DFT results

Cd2Zn2S3Te (P3m1, trigonal), (11-20) surface, 4.0 Å thick layer | DFT (PBEsol) | γ_surf 0.20 J/m²
NiTi, (010) film, about 10 Å thick | LDA (VWN) | calculated band gap 0.00 eV
SbAs (R3m, rhombohedral), (11-20) surface, 14.2 Å thick layer | DFT (PBEsol) (remark: doubtful) | work function Φ 4.50 eV
M'-YTaO4 (P2/c, monoclinic), point defect N_O (4-fold site), substitution level 1/16 | DFT (PBE) | lattice constant a 5.112 Å | unit-cell edge length b 5.533 Å | c 5.398 Å | mean dopant–nearest-neighbour distance 2.003 Å | change in cell volume per atom 0.487 %
rutile VO2, (100) surface, 4.5 Å thick layer | DFT (r2SCAN) (remark: doubtful: it includes the strain energy of another functional's geometry) | γ_surf 1.04 J/m²
WPtNi (Imm2, orthorhombic), (100) surface, 6.8 Å thick layer | DFT (LDA) (remark: doubtful: it includes the strain energy of another functional's geometry) | γ_surf 3.15 J/m²
TaNbO5 (P2/m), V substituting for Ta, 1 in 4 | DFT (r2SCAN) | lattice constant a 3.833 Å | unit-cell edge length b 7.590 Å | c 6.828 Å | doped-site bond distance d_avg, averaged over the 6 nearest neighbours 1.958 Å | change in cell volume per atom -1.820 %
W2CrMoO12 (Cm, monoclinic) | DFT (LDA) (remark: doubtful: it includes the strain energy of another functional's geometry) | ΔH_mix relative to WMoO6 (Pm) and WCrO6 (Pm) 2.540 meV atom⁻¹